Computed values

Calculations on the (110) surface of Ca3IrSn3 in C2/m (8.4 Å film) with HSE06 hybrid DFT yield an electron work function of 2.46 eV.
With HSE06 hybrid DFT, we obtain for AlGa2Zr6 (10-10) in P-62m (d_slab = 13.0 Å) an electron work function of 3.61 eV.
With GGA-PBEsol, we obtain for a (001) slab of AlCu2 (approximately 11 Å thick) (remark: doubtful) an electron work function of 4.52 eV.
Calculations on the (10-10) surface of Cu5In in P-62m (15.9 Å film) with SG4 yield an electron work function of 4.34 eV.